When the (11-20) surface of RbK3Na2As2 [P3m1] (10.6 Å film) is calculated with r2SCAN meta-GGA, the ionization potential (IP) is 2.75 eV.

We ran DFT (PBEsol) on a (110) film of CdSnSb2 (about 14 Å thick, with Bi for the outermost Sb) and found that its ionization potential (IP) is 4.39 eV.

We ran DFT (PBEsol) on the (100) surface of MgH2OCl2 [Pnma] (8.8 Å film) and found that its ionization potential (IP) is 7.33 eV.

When the (100) surface of NiTa2O6 [P42/mnm] (4.7 Å film) is calculated with HSE12s, the ionization potential (IP) is 9.24 eV.

When a (010) film of MgSiPAs (about 8 Å thick ({110} on the underlying tetragonal axes), with Bi for the outermost As) is calculated with HSE12, the ionization potential (IP) is 5.38 eV.

When the (101) surface of Ru2ZnO6 [P42/mnm] (8.1 Å film) is calculated with HSE06 hybrid DFT, the ionization potential (IP) is 7.05 eV.

We ran PBEsol+D3 on the (010) face of lutetium disilicate (Lu2Si2O7) [#14] (film thickness 15.9 Å) and found that its ionization potential (IP) is 6.56 eV.

We ran r2SCAN+rVV10 on a thin (100)-oriented layer of Pb2SnS3 (parent-cubic {110} orientation, thickness of about 8 Å, with replacement of the outermost lead by zinc) and found that its ionization potential (IP) is 5.08 eV.

We ran r2SCAN+rVV10 on a K2NaCrF6(110) slab [#225] (film thickness 5.8 Å) and found that its ionization potential (IP) is 5.11 eV.

We ran SOGGA on the (110) surface of CsClF [I4/mmm] (12.0 Å film) and found that its ionization potential (IP) is 5.90 eV.

We ran r2SCAN+D3(BJ) on a Cd4HgS4Se(11-20) slab [#160] (film thickness 6.2 Å) and found that its ionization potential (IP) is 5.94 eV.

When a Zn3SSeTe(100) slab [#44] (film thickness 10.1 Å) is calculated with HSEsol, the ionization potential (IP) is 5.86 eV.

When the (110) surface of SrScCuSSe2 [Cmcm] (11.2 Å film) is calculated with HSE06 hybrid DFT, the ionization potential (IP) is 5.26 eV.

We ran rVV10 on a freestanding sheet of Hf2Zr3S7Se3 [#8] (2-layer-thick film) and found that its ionization potential (IP) is 6.05 eV.

When a Sr6S5Se(010) slab [#12] (film thickness 12.7 Å) is calculated with DFT (PBEsol), the ionization potential (IP) is 4.09 eV.

We ran HISS+SOC on a ZnPbF6(10-10) slab [#148] (film thickness 7.6 Å) and found that its ionization potential (IP) is 10.68 eV.

When a CsGaBiH(11-20) slab [#156] (film thickness 13.6 Å) is calculated with HSE06 hybrid DFT, the ionization potential (IP) is 3.91 eV.

When an InGa2BAs4(010) slab [#8] (film thickness 3.9 Å) is calculated with r2SCAN meta-GGA, the ionization potential (IP) is 5.52 eV.

We ran HSEsol on a CsPb2Cl5(100) slab [#71] (film thickness 8.7 Å) and found that its ionization potential (IP) is 7.02 eV.

We ran r2SCAN meta-GGA on the (010) surface of ZrSnO4 [C2/c] (10.6 Å film) and found that its ionization potential (IP) is 8.08 eV.

When a Cd5SSe2Te2(010) slab [#8] (film thickness 4.4 Å) is calculated with DFT (PBEsol), the ionization potential (IP) is 5.60 eV.

When a sheet of InNbO3 [R-3] (2 layers) is calculated with r2SCAN meta-GGA, the ionization potential (IP) is 4.36 eV.

When an In3Ga2As3Sb2(010) slab [#44] (film thickness 8.7 Å) is calculated with r2SCAN+D3(BJ), the ionization potential (IP) is 4.66 eV.

We ran DFT (PBEsol) on the (100) surface of ScCoH3 [Cmcm] (3.4 Å film) and found that its ionization potential (IP) is 2.95 eV.